First-principles data

- gallium zinc oxide (amorphous, 1 Ga per 2 Zn), Zn atom (bonded to 4 O; 3.78 Å from the defect) at an O vacancy (charge 0; the missing O was bonded to 2 Ga and 2 Zn; nearest metals Ga at 1.5 Å, Zn at 1.5 Å, Ga at 1.9 Å, Zn at 2.9 Å and Ga at 3.5 Å): HSE06 on r2SCAN geometries (remark: such values missed their lab check; a learned potential made the glass) C_Q(⁶⁷Zn) 32.4 MHz